Crystal & Symmetry & System & Functional & Remark & Result & measured \\
\hline
CdZnTe2 & P1 & - & r2SCAN meta-GGA & - & unit-cell edge length a 4.460 Å; b 7.741 Å; cell length c 7.792 Å & - \\
Cd2HgZn2S5 & R3m & (11-20) surface, 4.0 Å film & r2SCAN+rVV10 & doubtful: it includes the strain energy of another functional's geometry & surface formation energy 0.42 J/m2 & - \\
Ta2AsP & Imm2 & (010) surface, 10.2 Å film & GGA-PBEsol & - & mean density of states in a window of roughly ±0.2 eV centred on EF 0.498 states/eV per atom & - \\
rhombohedral bismuth(11-20) slab & - & 13.7 Å thick film & PW91 & - & mean density of states in a window of roughly ±0.2 eV centred on EF 0.311 states/eV per atom & - \\
Cd2ZnHgSSe3 & Pm & - & GGA-PBEsol & - & cell volume per atom 26.0 Å³/atom & - \\
3R-molybdenum diselenide & - & 2D sheet, N = 2 layers & HSE06@PBE & doubtful: the step to a band edge, which was taken from another method's bands, may not hold here & ionisation energy 5.29 eV & - \\
Li4CaMgSi2 & R3m & - & PET-OMat-S (machine-learned potential) & - & cell volume per atom 18.9 Å³/atom & - \\
Cu4ICl3 & P-43m & - & GGA-PBEsol & doubtful: differences from other cells or methods may come from unequal k-meshes, smearings or other settings & εs 8.5 & - \\
NbVCO(11-20) slab & R3m & 9.1 Å thick film & r2SCAN meta-GGA & - & surface formation energy 2.46 J/m2 & - \\
BiSbTe3 & P2/m & sheet, 1 layer & r2SCAN+D3(BJ) & - & CBM depth below vacuum 4.16 eV & - \\
PbCdSSe(11-20) slab & R3m & 8.1 Å thick film & PET-MAD-S 1.6 (machine-learned potential) & - & surface formation energy 0.32 J/m2 & - \\
clinoenstatite-type magnesium metagermanate & - & - & GGA-PBE & doubtful: it includes the strain energy of another functional's geometry & enthalpy of formation -2.10 eV atom⁻¹ & MgGeO3 (phase not stated): formation enthalpy -1208.3 kJ/mol (298 K) \\